Bi2Sb4Te9, Sb_Te[0] (site 3 of 9) in a sheet, 30-atom supercell, elemental reference states | r²SCAN | formation enthalpy 1.16 eV
Ru-Pt compound Ru3Pt5 (No. 12), V_Ru[0] (next to 4 Pt and 8 Ru), 24-atom simulation cell, Ru-rich chemical potentials | PBEsol | formation enthalpy 2.16 eV
Sn2Ge2SSe3 (No. 160), S_Sn[0] (next to 3 Se), 32-atom supercell, elemental reference states | SevenNet-l3i5 (machine-learned potential) | formation enthalpy 1.67 eV
ZnTe (zinc telluride) (No. 216), Zn_i[0], 32-atom simulation cell, Te-rich chemical potentials | PBE | formation enthalpy 2.92 eV
hafnium zirconium selenide (HfZr2Se6) (No. 164), V_Zr[0], 36-atom supercell, elemental reference states | r2SCAN+rVV10 (remark: doubtful: it includes the strain energy of another functional's geometry) | formation enthalpy 7.90 eV
silver copper selenide (Ag2Cu3Se4) (No. 215), V_Ag[0] (site 2 of 2), 36-atom supercell, elemental reference states | PBE (remark: doubtful: it includes the strain energy of another functional's geometry) | formation enthalpy -1.35 eV
TiTaSi4 (Amm2), neutral Si vacancy (site 2 of 4), 30-atom cell, from the pure elements | r²SCAN | formation enthalpy -0.67 eV
B6P (boron subphosphide) (No. 166), V_B[0] (next to 5 B and 1 P), 28-atom simulation cell, P-rich chemical potentials | PBE | formation enthalpy 4.53 eV
fcc metallic lithium, B_i[0], 36-atom supercell, elemental reference states | PET-MAD-S 1.6 (machine-learned potential) | formation enthalpy 1.95 eV
MoSSe (No. 156), V_Mo[0] (site 1 of 4), 36-atom supercell, elemental reference states | LDA (remark: doubtful: it includes the strain energy of another functional's geometry) | formation enthalpy 5.90 eV
α-BiBO (No. 5), F_i[0], 30-atom supercell, elemental reference states | PBE | formation enthalpy -0.62 eV
ruthenium palladium nickel silicide (Ru4PdNi3Si4) (No. 6), V_Ru[0] (site 1 of 4), 24-atom supercell, elemental reference states | SevenNet-0 (machine-learned potential) | formation enthalpy 0.61 eV
lithium gold phosphide (Li2AuP) (No. 164), V_Au[0], biaxially strained by +1.2% in the (0001) plane (ordered-cell indices), supercell of 72 atoms, chemical potentials of the pure elements | PET-OMat-S (machine-learned potential) | formation enthalpy 0.65 eV
2H delafossite copper indium oxide, H_i[0], 32-atom supercell, elemental reference states | PET-OMat-S (machine-learned potential) | formation enthalpy 0.58 eV
hafnium tantalum niobium carbide (HfTaNbC3) (No. 156), H_i[0], 24-atom supercell, elemental reference states | LAK (remark: doubtful: it includes the strain energy of another functional's geometry) | formation enthalpy 1.71 eV
HfSi5N8 (No. 82), Li_i[0], 28-atom supercell, elemental reference states | TPSS (remark: doubtful: it includes the strain energy of another functional's geometry) | formation enthalpy 2.84 eV
Y2InGaAl2N6 (No. 1), V_N[0] (site 1 of 6), 36-atom supercell, elemental reference states | r²SCAN (remark: doubtful: it includes the strain energy of another functional's geometry) | formation enthalpy 3.96 eV
hafnium niobium carbide (HfNbC2) (No. 123), V_C[0] (next to 4 Hf and 2 Nb), 32-atom supercell, elemental reference states | SevenNet-0 (machine-learned potential) | formation enthalpy 1.33 eV
barium strontium ruthenium oxide (BaSrRu2O6) (No. 38), O_i[0], 30-atom supercell, elemental reference states | LDA (remark: doubtful: it includes the strain energy of another functional's geometry) | formation enthalpy 0.49 eV
δ′-niobium mononitride (No. 194), N_i[0], 36-atom simulation cell, N-rich chemical potentials | PET-MAD-S 1.6 (machine-learned potential) | formation enthalpy 4.39 eV
zinc blende gallium(III) phosphide (No. 216), P_Ga[0], 32-atom simulation cell, P-rich chemical potentials | r2SCAN+D3(BJ) (remark: doubtful: it includes the strain energy of another functional's geometry) | formation enthalpy 2.23 eV
Sr2PbO4-type cadmium orthostannate, V_O[0] (4-fold site), 28-atom supercell, elemental reference states | PBEsol | formation enthalpy 3.78 eV
wurtzite magnesia, O_i[0], 48-atom simulation cell, O-rich chemical potentials | optB88-vdW (remark: doubtful: it includes the strain energy of another functional's geometry) | formation enthalpy 1.26 eV
GeSi2O6 (No. 5), V_Si[0], 36-atom supercell, elemental reference states | PBEsol (remark: doubtful: it includes the strain energy of another functional's geometry) | formation enthalpy 15.12 eV